DFT results

[LDA] Ag₁₄RuCo [Cmmm, #65]: total magnetic moment per atom = 0.1 μ_B/atom
[r2SCAN] RuZr₆C [P1̄, #2]: E_form = -0.4 eV atom⁻¹